Simulation summary

Formula & System & Theory & Remark & Arrhenius activation energy for desorption of the gaseous product at 250 °C [eV] & log10 k in s⁻¹ for the product desorption step at 250 °C \\
\hline
amorphous HfO2 with 6.7 OH per nm² & reaction O-H* + HfI4 → O-HfI3* + HI at a full inhibitor layer of trimethoxy(propyl)silane (bound by Si(nPr)(OMe)3 + H* → SiC5H13O2* + CH4O; 2.5 per nm²), 1.19 nm² cell, gas at 10 Pa & transition-state theory on optB88-vdW//r2SCAN+rVV10 & not checked against measurements; one patch of a glass that a learned potential made; the separated products may be too high; with estimated vibrations & 0.44 & 11.2 \\
amorphous Si3N4 with 4.3 NH2 and 4.3 NH per nm² & reaction N-H* + SiMe2Cl2 → N-SiMe2Cl* + HCl (SiMe2Cl2 = dichlorodimethylsilane), 1.16 nm² cell, gas at 10 Pa & transition-state theory on rev-vdW-DF2//r2SCAN+rVV10 & not checked against measurements; its edge-sharing tetrahedra may be unusually reactive; one patch of a glass that a learned potential made; other bonds change too; the adsorbed by-product has given its proton to another atom; the slab has a lower form & 0.80 & 8.2 \\
amorphous SiO$_2$ film surface with an areal OH density of 4.1/nm² & reaction O-H* + Hf(OiPr)4 → O-Hf(OiPr)3* + iPrOH (Hf(OiPr)4 = tetraisopropoxohafnium) at a full inhibitor layer of bis(dimethylamino)dimethylsilane (bound by SiMe2(NMe2)2 + H* → SiC4H12N* + C2H7N; 2.1 per nm²), less one molecule per cell,, 1.45 nm² cell, gas at 10 Pa & transition-state theory on optB88-vdW//r2SCAN+rVV10 & not checked against measurements; one patch of a glass that a learned potential made; the reference layer relaxed to a lower form; the separated products may be too high; the slab has a lower form; with estimated vibrations & 0.94 & 8.6 \\
amorphous TiO$_2$ film surface with an areal OH density of 4.1/nm² & reaction O-H* + Hf(MeCp)2Me2 → O-Hf(MeCp)2Me* + CH4 (Hf(MeCp)2Me2 = dimethylbis(methylcyclopentadienyl)hafnium), 1.46 nm² cell, gas at 10 Pa & transition-state theory on rev-vdW-DF2//r2SCAN+rVV10 & not checked against measurements; one patch of a glass that a learned potential made & 0.14 & 11.6 \\